Computed values

compound	system	functional	remark	result
amorphous InGaZnO4 (cooled at 270 K/ps)	24 Zn atoms, defect-free, quenched sample 5	LAK on r2SCAN geometries	such values missed their lab check; a learned potential made the glass	mean abs(C_Q) of Zn-67 over all sites 22.8 MHz; average absolute nuclear quadrupole coupling constant (C_Q) of ⁶⁷Zn for the 21 sites with 4-fold oxygen coordination 22.8 MHz; average absolute nuclear quadrupole coupling constant (C_Q) of ⁶⁷Zn for the 3 sites with 5-fold oxygen coordination 23.3 MHz
isolated neutral P–Ag atom pair	head-on impact, CM-frame energies, lowest electronic state obtained	scalar-relativistic LDA	not checked against measurements	internuclear separation at closest approach for E = 1 eV 1.712 Å; internuclear separation at closest approach for E = 3 eV 1.631 Å; internuclear separation at closest approach for E = 10 eV 1.463 Å; internuclear separation at closest approach for E = 30 eV 1.252 Å; internuclear separation at closest approach for E = 100 eV 1.004 Å; internuclear separation at closest approach for E = 300 eV 0.785 Å
gaseous Sn(OH)	name: hydroxotin	ωB97M-V//ωB97X-D3(BJ)	-	Sn 5p character of the added electron's orbital in the geometry-optimised anion 92 %; O 2p character of the added electron's orbital in the geometry-optimised anion 6 %; RMS radius of the excess-electron orbital in the relaxed anion 2.2 Å
isolated neutral Sn–Hf atom pair	lowest-energy spin-unrestricted solution found	scalar-relativistic LDA	unlike r2SCAN's	2M_S at R = 1.5 Å 0.00